| Crystal | Case | Method | Remark | Result |
|---|---|---|---|---|
| underdense amorphous InGaZnO4 of density 5.53 g/cm³ | O atom (bonded to 2 In and 1 Zn; 2.96 Å from the defect) at an O vacancy with one H 2.5 Å away (charge -1; as H on metal; the missing O was bonded to 4 In; the metals nearest to the vacant site are In at 1.9 Å, In at 2.0 Å, In at 2.5 Å, In at 2.7 Å and Ga at 3.6 Å) | HSE06 on r²SCAN geometries | such values missed their lab check; a learned potential made the glass; metals trap two of the electrons, and in HSE06 such forms are almost never as stable as charge +1; includes a lasting rearrangement of the glass | ¹⁷O quadrupole coupling constant (C_Q) 5.39 MHz |
| In-Ga-O in the amorphous phase (In:Ga at. ratio 1:1) | O atom (bonded to 3 Ga; 2.81 Å from the defect) at interstitial H (charge -1; as a hydroxyl; nearest metals In at 2.4 Å, Ga at 2.6 Å, In at 2.8 Å, Ga at 3.1 Å and Ga at 3.3 Å) | r2SCAN meta-GGA | such values missed their lab check; a learned potential made the glass; metals trap two of the electrons, and in HSE06 such forms are almost never as stable as charge +1 | ¹⁷O quadrupole coupling constant (C_Q) 3.72 MHz; electric field gradient asymmetry parameter 0.75 |
| amorphous 5:1:3 indium-gallium-zinc oxide | O atom (bonded to 1 In and 2 Ga; 3.03 Å from the defect) at interstitial H (charge -1; as a hydroxyl; nearest metals In at 2.5 Å, In at 2.6 Å, In at 2.6 Å, Ga at 2.7 Å and Zn at 3.0 Å) | LAK on r²SCAN geometries | such values missed their lab check; a learned potential made the glass; it may ionize in a larger cell; metals trap two of the electrons, and in HSE06 such forms are almost never as stable as charge +1 | ¹⁷O quadrupole coupling constant (C_Q) 4.71 MHz |
| amorphous Ga-Zn oxide (Ga:Zn = 1:1) | O atom (bonded to 2 Ga and 2 Zn; 3.38 Å from the defect) at an O vacancy (charge 0; the missing O was bonded to 1 Ga and 2 Zn; nearest metals Ga at 1.5 Å, Zn at 1.8 Å, Zn at 2.1 Å, Ga at 2.8 Å and Ga at 3.3 Å) | LAK on r²SCAN geometries | such values missed their lab check; a learned potential made the glass | ¹⁷O quadrupole coupling constant (C_Q) -3.99 MHz |
| amorphous 4:1:1 indium-gallium-zinc oxide | O atom (bonded to 3 In and 1 Ga; 2.82 Å from the defect) at an O vacancy with one H 3.2 Å away (charge -1; as H on metal; the missing O was bonded to 2 In, 1 Ga and 1 Zn; the metals nearest to the vacant site are Ga at 1.5 Å, In at 1.9 Å, In at 2.1 Å, Ga at 3.7 Å and In at 3.8 Å) | HSE06 on r²SCAN geometries | such values missed their lab check; a learned potential made the glass; it may ionize in a larger cell; metals trap two of the electrons, and in HSE06 such forms are almost never as stable as charge +1; includes a lasting rearrangement of the glass | ¹⁷O quadrupole coupling constant (C_Q) -2.49 MHz |
| amorphous In-Ga-Zn oxide (In:Ga:Zn = 4:2:3) | O atom (bonded to 1 In and 2 Zn; 2.88 Å from the defect) at an O vacancy with one H 3.4 Å away (charge -1; as H on metal; the missing O was bonded to 1 In, 1 Ga and 2 Zn; the metals nearest to the vacant site are In at 1.4 Å, In at 2.1 Å, In at 2.1 Å, Zn at 3.0 Å and Ga at 3.4 Å) | r2SCAN meta-GGA | such values missed their lab check; a learned potential made the glass; metals trap two of the electrons, and in HSE06 such forms are almost never as stable as charge +1 | ¹⁷O quadrupole coupling constant (C_Q) 4.35 MHz; electric field gradient asymmetry parameter 0.24 |
| amorphous 1:4:1 indium-gallium-zinc oxide | O atom (bonded to 1 Ga and 3 Zn; to 1 Ga and 2 Zn without the defect; 2.66 Å from the defect) at an O vacancy holding two H (charge +2; as one H on metal and a hydroxyl; the missing O was bonded to 1 In, 1 Ga and 1 Zn; nearest metals Ga at 2.1 Å, Zn at 2.2 Å, In at 2.7 Å, Ga at 2.8 Å and Zn at 3.1 Å) | r2SCAN meta-GGA | such values missed their lab check; a learned potential made the glass | ¹⁷O quadrupole coupling constant (C_Q) -2.71 MHz; electric field gradient asymmetry parameter 0.52 |
| amorphous Ga2O3 | O atom (bonded to 3 Ga at 1.83 to 1.95 Å), defect-free, quenched sample 6 | r2SCAN meta-GGA | such values missed their lab check; a learned potential made the glass | ¹⁷O quadrupole coupling constant (C_Q) 4.91 MHz; electric field gradient asymmetry parameter 0.77 |
| Ga-Zn-O in the amorphous phase (Ga:Zn at. ratio 5:1) | O atom (bonded to 3 Ga at 1.83 to 1.96 Å), defect-free, quenched sample 7 | r2SCAN meta-GGA | such values missed their lab check; a learned potential made the glass | ¹⁷O quadrupole coupling constant (C_Q) 5.24 MHz; electric field gradient asymmetry parameter 0.20 |
| Ga-Zn-O in the amorphous phase (Ga:Zn at. ratio 2:1) | O atom (bonded to 2 Ga and 1 Zn; 3.82 Å from the defect) at an O vacancy holding two H (charge 0; as two H on metals; the missing O was bonded to 2 Ga and 1 Zn; nearest metals Ga at 1.7 Å, Ga at 1.9 Å, Zn at 2.0 Å, Zn at 3.0 Å and Ga at 3.1 Å) | r2SCAN meta-GGA | such values missed their lab check; a learned potential made the glass | ¹⁷O quadrupole coupling constant (C_Q) 5.50 MHz; electric field gradient asymmetry parameter 0.63 |
| amorphous In-Ga-Zn oxide (In:Ga:Zn = 1:2:1) | O atom (bonded to 3 In and 1 Ga; 3.92 Å from the defect) at an O vacancy holding one H (charge -1; as H on metal; the missing O was bonded to 1 In, 1 Ga and 1 Zn; nearest metals In at 1.6 Å, Zn at 1.9 Å, Ga at 2.1 Å, Ga at 3.1 Å and Ga at 3.3 Å) | LAK on r²SCAN geometries | such values missed their lab check; a learned potential made the glass; it may ionize in a larger cell; metals trap two of the electrons, and in HSE06 such forms are almost never as stable as charge +1; includes a lasting rearrangement of the glass; the sign means little, as η is near 1 | ¹⁷O quadrupole coupling constant (C_Q) -2.69 MHz |
| In-Ga-O in the amorphous phase (In:Ga at. ratio 1:2) | O atom (bonded to 2 In and 2 Ga at 1.85 to 2.21 Å), defect-free, quenched sample 5 | HSE06 on r²SCAN geometries | such values missed their lab check; a learned potential made the glass | ¹⁷O quadrupole coupling constant (C_Q) -2.17 MHz |
| amorphous 3:2:1 indium-gallium-zinc oxide | O atom (bonded to 1 In, 2 Ga and 1 Zn; 2.51 Å from the defect) at an O vacancy holding one H (charge +1; as H on metal; the missing O was bonded to 2 In, 1 Ga and 1 Zn; nearest metals Ga at 1.8 Å, Zn at 2.1 Å, In at 2.2 Å, In at 2.5 Å and In at 3.4 Å) | HSE06 on r²SCAN geometries | such values missed their lab check; a learned potential made the glass; the sign means little, as η is near 1 | ¹⁷O quadrupole coupling constant (C_Q) 1.91 MHz |
| In-Zn-O in the amorphous phase (In:Zn at. ratio 5:1) | O atom (bonded to 2 In and 1 Zn at 1.92 to 2.07 Å), defect-free, quenched sample 4 | HSE06 on r²SCAN geometries | such values missed their lab check; a learned potential made the glass | ¹⁷O quadrupole coupling constant (C_Q) 5.13 MHz |
| amorphous In-Zn oxide (In:Zn = 2:1) | O atom (bonded to 2 In and 2 Zn; 3.47 Å from the defect) at interstitial H (charge -1; as a hydroxyl; nearest metals In at 2.2 Å, In at 2.5 Å, Zn at 2.5 Å, In at 2.9 Å and Zn at 3.2 Å) | HSE06 on r²SCAN geometries | such values missed their lab check; a learned potential made the glass; it may ionize in a larger cell; metals trap two of the electrons, and in HSE06 such forms are almost never as stable as charge +1; the sign means little, as η is near 1 | ¹⁷O quadrupole coupling constant (C_Q) 2.98 MHz |
| amorphous In2O3 | O atom (bonded to 4 In; 2.55 Å from the defect) at interstitial H (charge -1; as H on metal; nearest metals In at 1.7 Å, In at 2.2 Å, In at 2.6 Å, In at 2.8 Å and In at 2.9 Å) | HSE06 on r²SCAN geometries | such values missed their lab check; a learned potential made the glass; usually not the lowest form at this charge | ¹⁷O quadrupole coupling constant (C_Q) -1.73 MHz |
| amorphous 2:1:3 indium-gallium-zinc oxide | O atom (bonded to 4 Zn; 3.52 Å from the defect) at an O vacancy holding one H (charge +1; as H on metal; the missing O was bonded to 1 In and 2 Zn; nearest metals Zn at 1.8 Å, In at 2.0 Å, Zn at 2.6 Å, Zn at 3.4 Å and Zn at 3.4 Å) | LAK on r²SCAN geometries | such values missed their lab check; a learned potential made the glass | ¹⁷O quadrupole coupling constant (C_Q) -2.78 MHz |
| amorphous 3:1:1 indium-gallium-zinc oxide | O atom (bonded to 4 In at 2.07 to 2.28 Å), defect-free, quenched sample 8 | HSE06 on r²SCAN geometries | such values missed their lab check; a learned potential made the glass | ¹⁷O quadrupole coupling constant (C_Q) -3.04 MHz |
| In-Ga-O in the amorphous phase (In:Ga at. ratio 2:1) | O atom (bonded to 2 In and 2 Ga; 3.95 Å from the defect) at an O vacancy (charge 0; the missing O was bonded to 1 In and 2 Ga; nearest metals Ga at 1.5 Å, In at 2.1 Å, Ga at 2.1 Å, In at 3.0 Å and In at 3.5 Å) | r2SCAN meta-GGA | such values missed their lab check; a learned potential made the glass | ¹⁷O quadrupole coupling constant (C_Q) -2.36 MHz; electric field gradient asymmetry parameter 0.61 |
| Ga-Zn-O in the amorphous phase (Ga:Zn at. ratio 1:2) | O atom (bonded to 1 Ga and 2 Zn; 3.33 Å from the defect) at an O vacancy holding one H (charge -1; as H on metal; the missing O was bonded to 4 Zn; nearest metals Zn at 1.8 Å, Zn at 1.8 Å, Zn at 2.0 Å, Zn at 2.2 Å and Ga at 3.1 Å) | r2SCAN meta-GGA | such values missed their lab check; a learned potential made the glass; it may ionize in a larger cell; metals trap two of the electrons, and in HSE06 such forms are almost never as stable as charge +1 | ¹⁷O quadrupole coupling constant (C_Q) 3.03 MHz; electric field gradient asymmetry parameter 0.81 |
| amorphous 2:1:1 indium-gallium-zinc oxide | O atom (bonded to 3 In and 1 Ga; 2.98 Å from the defect) at an O vacancy holding two H (charge 0; as two H on metals; the missing O was bonded to 3 In; nearest metals In at 1.9 Å, In at 2.1 Å, In at 2.3 Å, In at 3.1 Å and Ga at 3.4 Å) | LAK on r²SCAN geometries | such values missed their lab check; a learned potential made the glass | ¹⁷O quadrupole coupling constant (C_Q) 1.13 MHz |
| amorphous 2:3:1 indium-gallium-zinc oxide | O atom (bonded to 3 In and 1 Zn; 3.00 Å from the defect) at interstitial H (charge +1; as a hydroxyl; nearest metals Ga at 2.6 Å, Zn at 2.6 Å, In at 2.7 Å, In at 2.7 Å and In at 2.7 Å) | r2SCAN meta-GGA | such values missed their lab check; a learned potential made the glass; the structure isn't a minimum in HSE06; includes a lasting rearrangement of the glass | ¹⁷O quadrupole coupling constant (C_Q) -2.01 MHz; electric field gradient asymmetry parameter 0.70 |
| amorphous In-Zn oxide (In:Zn = 1:5) | O atom (bonded to 4 Zn; 3.37 Å from the defect) at two interstitial H from a split H2 (charge 0; as one H on metal and a hydroxyl; the metals nearest to either H are Zn at 1.6 Å, Zn at 2.4 Å, Zn at 2.5 Å, In at 2.6 Å and In at 2.7 Å) | LAK on r²SCAN geometries | such values missed their lab check; a learned potential made the glass; includes a lasting rearrangement of the glass | ¹⁷O quadrupole coupling constant (C_Q) -1.70 MHz |
| amorphous 5:1:6 indium-gallium-zinc oxide | O atom (bonded to 3 In and 1 Zn at 2.04 to 2.22 Å), defect-free, quenched sample 5 | HSE06 on r²SCAN geometries | such values missed their lab check; a learned potential made the glass | ¹⁷O quadrupole coupling constant (C_Q) 2.58 MHz |